Simulation summary

When YRhC in P42/mmc is calculated with r2SCAN+rVV10, the average volume per atom is 16.3 Å³ per atom.

We ran r2SCAN meta-GGA on NaScAg2Cl6 in R3 (at 6 GPa) and found that its average volume per atom is 20.9 Å³ per atom.